DFT results

crystal; space group; system; method; volume per atom [Å3/atom]
Mn6Te5S; R3; +0.8% uniaxial strain parallel to [11-20]; DFT-PBEsol; 20.4
CuAlSSe; I212121; under biaxial strain of +3% in the (010) plane; DFT-r2SCAN; 20.3